- a-InGaZnO (In:Ga:Zn = 1:3:6), In atom (neighbours O at 2.11, 2.11, 2.12, 2.20 and 2.24 Å; nearest metal Zn at 3.10 Å; 8.13 Å from the defect) at an O vacancy (charge +1; the missing O was bonded to 1 In and 2 Zn; nearest metals In at 2.0 Å, Zn at 2.5 Å, Zn at 2.9 Å, Zn at 2.9 Å and Zn at 3.0 Å): LAK on r2SCAN geometries (remark: a learned potential made the glass; it may ionize in a larger cell; this form is never the stable one in HSE06) s-projected atomic spin population (PAW sphere) 0.001 electrons, p-orbital spin population in the atom's PAW sphere 0.000 electrons, d-orbital spin population in the atom's PAW sphere 0.000 electrons
- the gas-phase reaction Ru(chd)(CO)2 + SiF(OH)(OSiH3)2 → RuH(OSiF(OSiH3)2)(chd)(CO)2, second reactant: a molecular model of a silanol beside a fluoride; surface modeled: silica; chd: 1,3-cyclohexadiene: PBE0-D3(BJ)//ωB97X-D3(BJ) (remark: not checked against measurements; part of the path wasn't followed, so the barrier may be higher) ΔH‡ (298 K, singlet path, vs. separated reactants) 64.5 kJ mol⁻¹
- amorphous In-Ga-Zn oxide (In:Ga:Zn = 3:1:2), Zn atom (bonded to 4 O; 2.54 Å from the defect) at an O vacancy (charge +2; the missing O was bonded to 2 In and 2 Zn; nearest metals Zn at 2.1 Å, In at 2.4 Å, In at 2.5 Å, Zn at 2.5 Å and In at 3.2 Å): r2SCAN (remark: not checked against measurements; a learned potential made the glass; without the cell's charged background, about 0.2 eV higher per unit of positive charge; with the core hole its sign may differ) Zn 1s binding energy shift without final-state effects, relative to the Zn average in the defect-free film 0.57 eV, initial-state contribution to the Zn 1s binding energy shift, referenced to the same atom with no defect present 0.34 eV
- a-InGaZnO (In:Ga:Zn = 2:1:1), O atom (bonded to 1 In and 2 Zn; to 2 In and 2 Zn without the defect; 3.31 Å from the defect) at an O vacancy (charge +2; the missing O was bonded to 3 In; nearest metals In at 2.2 Å, In at 2.5 Å, Ga at 2.7 Å, Zn at 2.7 Å and Zn at 2.8 Å): LAK on r2SCAN geometries (remark: such values missed their lab check; a learned potential made the glass; includes a lasting rearrangement of the glass) C_Q(¹⁷O) 5.16 MHz